Computed values

Calculations on a polar o-phase (Pca21) Hf0.5Zr0.5O2 (111) layer between two grounded Pt (111) contacts (6 cation planes thick, ordered alloy, fcc Pt strained to fit the film, abrupt single-domain model, polarization counted from cubic fluorite, polarized from bottom to top, with one O vacancy just under cation plane 3 from the bottom (by its place in the cubic fluorite), on a site that is fourfold in the bulk, one per 45 Å², neutral cell) with r2SCAN+rVV10 (remark: not checked against measurements; an electrode reconstructed) yield a number of electrons donated by the defect to the bottom electrode's own atoms (Bader analysis) of 1.00 and a defect-induced Bader electron gain of the top electrode's own atoms of -0.06.